Simulation summary

Q: What does r2SCAN give for SrMo2Si2C (P4/mmm)?
A: The mean Bader charge (Sr) is 1.36 e, the mean Bader charge (Mo) is 0.66 e, the mean Bader charge (Si) is -0.62 e and the mean Bader charge (C) is -1.44 e.

Task: estimate the r2SCAN result for AmNa8O18Si6 (R-3m).
Answer: mean Bader charge (Na) 0.89 e, mean Bader charge (Am) 2.49 e, mean Bader charge (Si) 3.32 e and mean Bader charge (O) -1.64 e

Task: estimate the r2SCAN result for Ba2Pd4Sn3Sr (P-4m2).
Answer: mean Bader charge (Ba) 1.27 e, mean Bader charge (Sr) 1.27 e, mean Bader charge (Pd) -0.90 e and mean Bader charge (Sn) -0.08 e

Task: estimate the r2SCAN result for Al2RhSr (Cmcm).
Answer: mean Bader charge (Sr) 1.33 e, mean Bader charge (Rh) -3.52 e and mean Bader charge (Al) 1.09 e

Q: What does r2SCAN give for Mg5Rh4Cu (P4/mmm)?
A: The mean Bader charge (Mg) is 1.58 e, the mean Bader charge (Rh) is -1.67 e and the mean Bader charge (Cu) is -1.20 e.

Q: What does r2SCAN give for Ag3RuY10 (P6_3/mmc)?
A: The mean Bader charge (Ru) is -3.07 e and the mean Bader charge (Ag) is -2.04 e.

Q: What does r2SCAN give for Sc2RhGe2 (C2/m)?
A: The mean Bader charge (Sc) is 1.56 e, the mean Bader charge (Rh) is -1.15 e and the mean Bader charge (Ge) is -0.98 e.

Q: What does r2SCAN give for BiPd5Si (P4/mmm)?
A: The mean Bader charge (Pd) is -0.31 e, the mean Bader charge (Si) is 0.97 e and the mean Bader charge (Bi) is 0.59 e.

Task: estimate the r²SCAN+rVV10 result for O4STe (C2/c).
Answer: mean Bader charge (Te) 2.42 e, mean Bader charge (S) 2.48 e and mean Bader charge (O) -1.23 e

Q: What does r2SCAN give for CuInZrS3 (P21/m)?
A: The mean Bader charge (Cu) is 0.44 e, the mean Bader charge (In) is 0.77 e, the mean Bader charge (Zr) is 2.13 e and the mean Bader charge (S) is -1.11 e.

Task: estimate the r2SCAN result for La3RuAg2 (Immm).
Answer: mean Bader charge (La) 1.27 e, mean Bader charge (Ru) -1.74 e and mean Bader charge (Ag) -1.04 e

Q: What does r2SCAN give for Ag4Cu2Sr3 (C2/m)?
A: The mean Bader charge (Sr) is 1.38 e, the mean Bader charge (Cu) is -0.54 e and the mean Bader charge (Ag) is -0.77 e.